Calculated properties

Calculations on FePaF6 (Immm) with r²SCAN+U yield an E_form of -3.5 eV atom⁻¹. With r²SCAN+U, we obtain for Ca3CoAl4O10 (Pca21) a conduction-band density-of-states effective mass of 0.44 m_e, a conduction band effective density of states N_c at 300 K of 7.2e+18 cm^-3, a ΔE to next CB (same spin) of 0.16 eV, an energy separation to the opposite-spin conduction band minimum of 0.18 eV, a hole effective mass of 13 m_e and a hole density-of-states effective mass of 6.6 m_e. Calculations on Tl3La2PuTe6 (C2/m) with r²SCAN+rVV10 yield a conduction-band density-of-states effective mass of 13 m_e, a conduction band effective density of states N_c at 300 K of 1.2e+21 cm^-3, a ΔE to next CB (same spin) of 0.02 eV, a hole effective mass of 0.44 m_e, a hole density-of-states effective mass of 0.43 m_e and an effective density of states in the valence band at 300 K of 7.2e+18 cm^-3. With r2SCAN, we obtain for Mg8RhPd2 (C2/m) a Re(ε) at 633 nm of -13 and an imaginary permittivity ε″ at 633 nm of 11. Calculations on SrPuRuO6 (P-31c) with r²SCAN+U yield a n(O 2p) per atom summed over filled states of 4.8 and an occupied O 2p band center relative to the valence band maximum of -2.78 eV. With r²SCAN+rVV10, we obtain for Ba6AsTe2At3 (C2/m) an E_form of -1.7 eV atom⁻¹. Calculations on CaAuCd (Pnma) with r2SCAN yield an elastic stiffness C11 of 82.5 GPa, an elastic stiffness C12 of 49.8 GPa, an elastic stiffness C13 of 39.7 GPa, an elastic stiffness C22 of 79.1 GPa, an elastic stiffness C23 of 55.8 GPa and an elastic stiffness C33 of 100 GPa. Calculations on Ca2LaMoO6 (P-1) with r²SCAN+U yield a hole effective mass m_h* at 5° to the [101] axis of 3.4 m_e and a hole effective mass m_h* at 9° to the [110] axis of 11 m_e.